First-principles data

## In₄Co₂Sc₅ (#55)
r2SCAN+rVV10 results
density of states N(E) averaged over approximately E_F ± 0.4 eV: 0.588 states/eV per atom

## Ga₂AgInS₄ (#87)
PET-OMat-S (machine-learned potential) results
average volume per atom: 23.0 A^3/atom

## NiAgCu5 (R3m)
MACE-MPA-0 (machine-learned potential) results
E_form: 0.09 eV atom⁻¹

## MgZrPdAg (F-43m), (110) surface, 9.3 Å film
DFT (r2SCAN) results
E_surf: 1.32 J/m^2

## Al₅NiPt₂Ru₂ (#123), (110) face, 4.3 Å film
hybrid DFT (HSE06) results
calculated VBM–CBM gap: 0.00 eV

## Hg₂Ag₂Pd₃ (#15)
DFT (PBEsol) results
density of states N(E) averaged over approximately E_F ± 0.4 eV: 0.339 states/eV per atom

## AlZr₂N (#166), neutral Zr-site vacancy, 52-atom cell
hybrid DFT (HSE06) results
density of states N(E) averaged over approximately E_F ± 0.4 eV: 0.303 states/eV per atom

## InSbO3 (R3m), Ge substituting for Sb, 1 in 7
hybrid DFT (HSE06) results
unit-cell parameter a: 5.939 Å
unit-cell parameter c: 7.792 Å
⟨d_NN⟩ (dopant site, 3-fold coordination): 1.797 Å
per-atom volume change ΔV/V_0: 0.161 %

## Fe₂RbTe₃ (#20), Mn substitutional on Fe, 1 in 8
PBEsol+DMFT results
long-time d-shell moment in the paramagnet (maximum over sites): 3.849 μB
max. instantaneous d moment: 3.962 μB

## Pb2SSe (Cmmm)
DFT (r2SCAN) results
E_form: -0.68 eV atom⁻¹

## Al₂Ga₃P₄Sb (#8), Sn substitutional on Al (next to 4 P), 1 in 6
PET-OMat-S (machine-learned potential) results
substitution energy E_sub: 1.51 eV

## HfZrAsP (P-3m1), (11-20) surface, 3.7 Å film
DFT (PBEsol) results
vacuum work function: 4.63 eV

## YClBr₂ (#12), 2D sheet, 5 layers
HISS results
calculated E_g (direct): 5.688 eV

## Sn₃Si₅Ge₈ (#82), In substitutional on Si (site 2 of 3), 1 in 10
DFT (r2SCAN) results
substitution energy E_sub: 0.41 eV

## TaSi₂ (#151), Re substitutional on Si, 1 in 18
SevenNet-l3i5 (machine-learned potential) results
substitution energy E_sub: 1.28 eV

## In₂S₃ (#36)
HSEsol results
calculated VBM–CBM gap: 2.23 eV
experiment: In2S3 (β, I41/amd): band gap = 2.0 eV (direct)

## Tl₃Sr₅ (#69), neutral Tl-site vacancy (10-fold site), 32-atom cell, Sr-rich
DFT (PBEsol) results
defect formation enthalpy ΔH_f: 0.33 eV

## SnAuNi₂ (#139), (101) face, 4.4 Å film
hybrid DFT (HSE06) results
remark: doubtful
density of states N(E) averaged over approximately E_F ± 0.2 eV: 0.414 states/eV per atom

## AgCl, (001) surface slab, about 8 Å thick
DFT-LDA results
CBM depth below vacuum: 4.41 eV

## Cs2GeBrCl4I (I4mm)
DFT-LDA results
remark: doubtful: it includes the strain energy of another functional's geometry
mixing enthalpy with respect to I4mm Cs₂GeCl₅I and I4mm Cs₂GeBr₅I: -0.732 meV atom⁻¹

## CoRu₂ (#164), Fe substitutional on Ru, 1 in 18
r2SCAN+rVV10 results
remark: doubtful
net spin magnetization integrated over the cell: 23.46 μB

## Ag₂CaSe₂ (#164), (112̄0) face, 6.4 Å film
DFT (PBEsol) results
valence band maximum below the vacuum level: 4.66 eV

## double perovskite YBa₂SbO₆ (#225), Hf substitutional on Y, 1 in 4
DFT (PBEsol) results
remark: doubtful
net spin magnetization integrated over the cell: 0.554 μB
highest spin magnetic moment among all atomic sites: 0.028 μB

## AgPt₂Se₄ (#141)
GFN1-xTB (tight binding) results
density of states N(E) averaged over approximately E_F ± 0.4 eV: 0.491 states/eV per atom

## CdZn4SeTe4 (Imm2), (100) surface, 6.4 Å film
DFT (PBEsol) results
CBM depth below vacuum: 3.73 eV

## beta-K2SO4-type Ba₂SiO₄, Bi substitutional on Si, 1 in 4
SevenNet-l3i5 (machine-learned potential) results
substitution energy E_sub: 7.95 eV

## InCu₂Sc₂ (#127), (100) face, 14.3 Å film
hybrid DFT (HSE06) results
calculated VBM–CBM gap: 0.00 eV

## Mg5Pt6In (Immm), (001) surface, 6.3 Å film
DFT (r2SCAN) results
density of states N(E) averaged over approximately E_F ± 0.2 eV: 0.366 states/eV per atom

## NiPd₃Se₆ (#146), neutral Pd-site vacancy (site 3 of 3), 30-atom cell, from the pure elements
MACE-MPA-0 (machine-learned potential) results
defect formation enthalpy ΔH_f: 1.22 eV

## In₄AgCu₃Te₈ (#8)
SevenNet-0 (machine-learned potential) results
average volume per atom: 32.2 A^3/atom

## Pt₉Y₂Sb (#123), Lu substitutional on Y, 1 in 4
hybrid DFT (HSE06) results
density of states N(E) averaged over approximately E_F ± 0.4 eV: 0.378 states/eV per atom

## Bi₃Nd₂SbO₈I₂ (#107)
DFT (PBEsol) results
density of states N(E) averaged over approximately E_F ± 0.4 eV: 0.604 states/eV per atom
spin polarization near the Fermi level: 97.87 %
highest spin magnetic moment among all atomic sites: 2.801 μB
mixing enthalpy with respect to P4/mmm NdBi₂O₄I and P4/mmm NdSb₂O₄I: -6.678 meV atom⁻¹